DFT results

Hf2N2Se (space group P-3m1) was studied in LDA, where its energy relative to the P63/mmc structure equals 16.05 meV/atom. Within vdW-DF-cx, boron nitride (BN) (space group Fmm2) (remark: doubtful: it includes the strain energy of another functional's geometry) is found to have an energy relative to the P63/mmc structure of 1.91 meV/atom. AuSn (space group P21/m) was studied in PBEsol (remark: doubtful), where its energy relative to the P63/mmc structure equals 20.38 meV/atom. Within vdW-DF3-opt2, Rh3Sn (space group I4/mmm) (remark: doubtful: it includes the strain energy of another functional's geometry) is found to have an energy relative to the P63/mmc structure of 3.56 meV/atom.